DFT results

With DFT (r2SCAN), we obtain for SrTaO3 (#62) a DOS at E_F with SOC of 0.24 per eV per atom.

Calculations on holes in TiSb2 (I4/mcm) with r²SCAN + SOC (remark: The undoped crystal's own electrons and holes change the coefficient by 10 μV/K or more up to 10²¹ per cm³ at 300 K, up to 10²¹ at 600 K and up to 10²¹ at 900 K, and the second set's often at heavier doping and lower temperature too. Those values, of which some even have their sign reversed, hang on the overlap, and on giving electrons and holes the same relaxation time. HSE06 gives these bands no gap) yield a Seebeck coefficient α for a doping density of 1e+18/cm³ at 600 K of -27 μV K⁻¹, a Seebeck coefficient α for a doping density of 1e+19/cm³ at 600 K of -26 μV K⁻¹, a Seebeck coefficient α for a doping density of 1e+20/cm³ at 600 K of -21 μV K⁻¹ and a Seebeck coefficient α for a doping density of 1e+21/cm³ at 600 K of 49 μV K⁻¹.